Calculated properties

Formula & Space group & System & Method & Remark & Result \\
\hline
monoclinic molybdenum(IV) telluride & - & free-standing 2D crystal, 2 ML & PBE+D3(BJ) & - & electronic DOS in a window of about ±0.2 eV centered on the Fermi energy 0.313 states/eV per atom \\
Fe-Sn compound Fe$_{3}$Sn & Fm$\bar{3}$m & (110) surface plane, 4.2 Å thin film & GGA-PBEsol & - & electronic DOS in a window of about ±0.2 eV centered on the Fermi energy 0.905 states/eV per atom; spin polarization ratio near the Fermi energy -29.16 %; largest local spin magnetic moment μ$_{spin}$ 2.434 μ_B \\
TiGeSi & Fdd2 & - & LDA & - & electronic DOS in a window of about ±0.2 eV centered on the Fermi energy 0.372 states/eV per atom \\
Nb-Mo compound NbMo & - & slab model of the (100) surface, about 8 Å thick, with tantalum in place of the outermost molybdenum & RPBE & doubtful & electronic DOS in a window of about ±0.2 eV centered on the Fermi energy 1.031 states/eV per atom \\
zirconium titanium silicide (ZrTiSi$_{2}$) & Pmn2$_{1}$ & (100) surface plane, 7.4 Å thin film & GGA-PBEsol & - & electronic DOS in a window of about ±0.2 eV centered on the Fermi energy 0.608 states/eV per atom \\
TiTaNb2C4 & P4mm & (110) surface, 4.4 Å film & GGA-PBEsol & - & electronic DOS in a window of about ±0.2 eV centered on the Fermi energy 0.403 states/eV per atom \\
Ni-Sn-Bi compound Ni$_{3}$Sn$_{3}$Bi & Cm & - & r²SCAN & - & electronic DOS in a window of about ±0.2 eV centered on the Fermi energy 0.425 states/eV per atom \\
full-Heusler Co$_{2}$FeSi & - & (110) surface plane, 6.0 Å thin film & GGA-PBE & doubtful & electronic DOS in a window of about ±0.2 eV centered on the Fermi energy 0.769 states/eV per atom \\
titanium palladium germanide (TiPdGe) & P$\bar{6}$2m & (10$\bar{1}$0) surface plane, 18.9 Å thin film & r²SCAN & - & electronic DOS in a window of about ±0.2 eV centered on the Fermi energy 0.428 states/eV per atom \\
Hf-Re compound HfRe$_{2}$ & P6$_{3}$/mmc & (10$\bar{1}$0) surface plane, 4.5 Å thin film & r²SCAN & - & electronic DOS in a window of about ±0.2 eV centered on the Fermi energy 1.365 states/eV per atom \\
molybdenum mononitride (MoN) & P6$_{3}$/mmc & (11$\bar{2}$0) surface plane, 4.2 Å thin film & GGA-PBEsol & doubtful & electronic DOS in a window of about ±0.2 eV centered on the Fermi energy 0.464 states/eV per atom \\
palladium ditelluride (PdTe$_{2}$) & - & slab model of the (10$\bar{1}$0) surface, about 11 Å thick, with sulfur in place of the outermost tellurium & GGA-PBEsol & - & electronic DOS in a window of about ±0.2 eV centered on the Fermi energy 0.417 states/eV per atom \\
Zr-Ta compound Zr$_{2}$Ta$_{3}$ & R$\bar{3}$m & (0001) surface plane, 14.6 Å thin film & LDA & - & electronic DOS in a window of about ±0.2 eV centered on the Fermi energy 1.532 states/eV per atom \\
WC-type niobium(III) nitride & P$\bar{6}$m2 & (11$\bar{2}$0) surface plane, 4.4 Å thin film & GGA-PBE & - & electronic DOS in a window of about ±0.2 eV centered on the Fermi energy 0.793 states/eV per atom \\
Ta6C2N & P312 & - & r²SCAN & - & electronic DOS in a window of about ±0.2 eV centered on the Fermi energy 0.295 states/eV per atom \\
2H-niobium(IV) sulfide & P6$_{3}$/mmc & - & r²SCAN & - & electronic DOS in a window of about ±0.2 eV centered on the Fermi energy 0.843 states/eV per atom \\
titanium niobium aluminum carbide (Ti$_{3}$NbAl$_{2}$C$_{2}$) & P3m1 & (11$\bar{2}$0) surface plane, 7.7 Å thin film & GGA-PBEsol & - & electronic DOS in a window of about ±0.2 eV centered on the Fermi energy 0.679 states/eV per atom \\
manganese iron oxide (MnFeO$_{2}$) & I4$_{1}$/amd & - & GGA-PBE & - & electronic DOS in a window of about ±0.2 eV centered on the Fermi energy 0.704 states/eV per atom; spin polarization ratio near the Fermi energy -45.49 %; largest local spin magnetic moment μ$_{spin}$ 4.136 μ_B \\
Nb-W compound NbW$_{6}$ & C2/m & - & GGA-PBEsol & - & electronic DOS in a window of about ±0.2 eV centered on the Fermi energy 0.379 states/eV per atom \\
TiNbRu4Al2 & R-3m & - & GGA-PBE & - & electronic DOS in a window of about ±0.2 eV centered on the Fermi energy 0.545 states/eV per atom \\
bcc indium metal & - & (001) surface plane, 7.6 Å thin film & r²SCAN & doubtful & electronic DOS in a window of about ±0.2 eV centered on the Fermi energy 0.383 states/eV per atom \\
Pt2Mo-type VNi$_{2}$ & Immm & (001) surface plane, 11.4 Å thin film & GGA-PBE & - & electronic DOS in a window of about ±0.2 eV centered on the Fermi energy 1.259 states/eV per atom \\
rock-salt zirconium(IV) carbide & - & - & GGA-PBE & - & electronic DOS in a window of about ±0.2 eV centered on the Fermi energy 0.154 states/eV per atom; average Fermi velocity 5.616 10⁵ m/s \\
Ru-Rh-Ga compound RuRhGa$_{2}$ & Fm$\bar{3}$m & - & GGA-PBEsol & - & electronic DOS in a window of about ±0.2 eV centered on the Fermi energy 0.282 states/eV per atom; average Fermi velocity 7.732 10⁵ m/s \\